{"formula": "monoclinic As2Se3", "sg": "P21/c", "case": "Ir on As's site, on the 4e site with 3 Se neighbours at a mean 2.43 Å", "xc": "HSE06 hybrid DFT", "remark": "a lower state may be missing; a charge may not be stable; a further charge may be stable", "most positive stable charge [e]": 2, "lowest stable charge state q [e]": -3}
{"formula": "ordered Ga0.875Al0.125As", "sg": "F-43m", "case": "S_As center, ordered alloy, 16e site, first shell of 1 Al and 3 Ga atoms, mean neighbour distance 2.45 Å", "xc": "HSE06 hybrid DFT", "remark": "this method missed its lab check", "most positive stable charge [e]": 1, "lowest stable charge state q [e]": 0.00}
{"formula": "ordered Mg0.5Zn0.5Se", "sg": "P-4m2", "case": "As_Mg center, atomically ordered alloy", "xc": "r²SCAN+rVV10 with HSE06 band edges", "most positive stable charge [e]": 2, "lowest stable charge state q [e]": -1}
{"formula": "cadmium telluride", "case": "Ti_Cd center", "xc": "r²SCAN+rVV10 with HSE06 band edges", "remark": "this method missed its lab check", "most positive stable charge [e]": 2, "lowest stable charge state q [e]": 0.00}
{"formula": "ordered Ga0.5Al0.5Sb", "sg": "P-4m2", "case": "Ta_i center, atomically ordered alloy", "xc": "DD-RSH-CAM", "remark": "a lower state may be missing; this method missed its lab check", "most positive stable charge [e]": 2, "lowest stable charge state q [e]": 0.00}
{"formula": "BiSbTe3", "sg": "P2/m", "case": "Mg_Bi center, atomically ordered alloy", "xc": "r²SCAN+rVV10 with HSE06 band edges", "remark": "this method missed its lab check", "most positive stable charge [e]": 0.00, "lowest stable charge state q [e]": -1}
{"formula": "silicon carbodiimide nitride", "sg": "Aea2", "case": "W_i center", "xc": "DD-RSH-CAM", "remark": "a lower state may be missing; the carriers may be the host's own; a charge may not be stable; this method missed its lab check", "most positive stable charge [e]": 4, "lowest stable charge state q [e]": -3}
{"formula": "galena (lead sulfide)", "case": "Ge_S center", "xc": "r²SCAN+rVV10 with HSE06 band edges", "remark": "a further charge may be stable; this method missed its lab check", "most positive stable charge [e]": 0.00}
{"formula": "ordered AlSb0.125As0.875", "sg": "F-43m", "case": "Ba_Al center, ordered alloy, 16e site, 4 As neighbours at a mean 2.48 Å", "xc": "HSE06 hybrid DFT", "remark": "a further charge may be stable; not checked against measurements", "most positive stable charge [e]": 0.00, "lowest stable charge state q [e]": -1}
{"formula": "Al₇BN₈", "sg": "Cm", "case": "Er-for-B substitution, alloy with ordered site occupancies", "xc": "r²SCAN with HSE06 band edges", "remark": "a charge may not be stable; a further charge may be stable", "most positive stable charge [e]": 1}
{"formula": "rhombohedral lanthanum aluminate", "case": "Ga_La center", "xc": "r²SCAN with HSE06 band edges", "most positive stable charge [e]": 2, "lowest stable charge state q [e]": -2}
{"formula": "zinc-blende ZnS", "sg": "F-43m", "case": "interstitial O", "xc": "r²SCAN with HSE06 band edges", "remark": "a lower state may be missing", "most positive stable charge [e]": 1, "lowest stable charge state q [e]": -2}
{"formula": "paraguanajuatite (bismuth selenide)", "case": "Zr_Bi center", "xc": "HSE06 hybrid DFT", "remark": "a further charge may be stable; this method missed its lab check", "most positive stable charge [e]": 1, "lowest stable charge state q [e]": 0.00}
{"formula": "ordered Mg0.25Zn0.75Se", "sg": "P-43m", "case": "Er_Mg center, atomically ordered alloy", "xc": "HSE06 hybrid DFT", "remark": "this method missed its lab check", "most positive stable charge [e]": 1, "lowest stable charge state q [e]": 0.00}
{"formula": "γ-InSe", "sg": "R3m", "case": "interstitial Mn", "xc": "DD-RSH-CAM", "remark": "a lower state may be missing; a further charge may be stable; this method missed its lab check", "most positive stable charge [e]": 2, "lowest stable charge state q [e]": 0.00}
{"formula": "rhombohedral YOF", "sg": "R-3m", "case": "As on F's site", "xc": "r²SCAN with HSE06 band edges", "most positive stable charge [e]": 6}
{"formula": "orthorhombic antimony trisulfide", "case": "Te_S center, Wyckoff 4c, CN = 3 (Sb), d_avg = 2.63 Å", "xc": "r²SCAN+rVV10 with HSE06 band edges", "remark": "a lower state may be missing; a further charge may be stable", "most positive stable charge [e]": 2}
{"formula": "luzonite Ga0.75Al0.25As", "sg": "P-43m", "case": "Sn_Ga center, atomically ordered alloy", "xc": "DD-RSH-CAM", "remark": "this method missed its lab check", "most positive stable charge [e]": 1, "lowest stable charge state q [e]": 0.00}
{"formula": "GaAl3P4", "sg": "P-43m", "case": "Ge on Ga's site, an ordered alloy", "xc": "HSE06 hybrid DFT", "remark": "a further charge may be stable; this method missed its lab check", "most positive stable charge [e]": 1, "lowest stable charge state q [e]": 0.00}
{"formula": "monoclinic zirconia", "case": "Gd_Zr center", "xc": "HSE06 hybrid DFT", "remark": "not checked against measurements", "most positive stable charge [e]": 1, "lowest stable charge state q [e]": -1}
{"formula": "Aurivillius-phase strontium bismuth tantalate", "sg": "Cmc2_1", "case": "Pt_Sr center", "xc": "DD-RSH-CAM", "remark": "a further charge may be stable", "most positive stable charge [e]": 2, "lowest stable charge state q [e]": -2}
{"formula": "ferroelectric lithium tantalate", "sg": "R3c", "case": "Co_Li center", "xc": "HSE06 hybrid DFT", "remark": "a further charge may be stable; the carriers may be the host's own; a charge may not be stable; this method missed its lab check", "most positive stable charge [e]": 6}
{"formula": "2H-molybdenum diselenide", "case": "Ca_Mo center", "xc": "HSE06 hybrid DFT", "remark": "a further charge may be stable", "most positive stable charge [e]": 0.00}
{"formula": "aluminum antimonide", "case": "Pt_Al center", "xc": "DD-RSH-CAM", "most positive stable charge [e]": 1}